DFT (r2SCAN) gives MgHfZnGa (Pmmm) an average Mg Bader charge of 1.52 e, an average Hf Bader charge of 0.98 e, an average Zn Bader charge of -1.10 e and an average Ga Bader charge of -1.40 e.